First-principles data

crystal	space group	functional	average volume per atom [A^3/atom]
Rb2KTa2NbO9	P3m1	PBEsol	13.0
ScNi4As2	P42/mnm	PET-MAD-S 1.6 (machine-learned potential)	13.2